First-principles data

V_O+Cl near the interface of Al2O3 and As-terminated In0.5Ga0.5As(001), 1.0 Å into amorphous Al2O3 from interface 1, the upper As-terminated In0.5Ga0.5As(001) face against Al2O3 by hybrid DFT (HSE06) (remark: one site in one model; one charge is only metastable; the glass itself may hold the carrier; the defect moves or rebonds away from this site; includes a wider rearrangement of the stack; this method missed its lab check) => thermodynamic charge transition level ε(+1/-1) referenced to the In0.5Ga0.5As valence band maximum 0.58 eV